{"compound": "wurtzite GaN", "space_group": "P63mc", "system": "Fe on Ga's site next to S on N's site, charge 0, spin 2, about Cs symmetry, nucleus: Ga with 4 N at 1.91 to 1.97 Å, 3.23 Å from the atom with the most spin, mean of 2 alike", "method": "r2SCAN on HSE06 geometries", "remark": "the isotropic part lacks core polarization; in a test radical the isotropic part was over 25% off the all-electron value", "isotropic ⁶⁹Ga hyperfine coupling a [MHz]": 13.1, "axial ⁶⁹Ga hyperfine coupling b (A∥ = a + 2b) [MHz]": 0.89}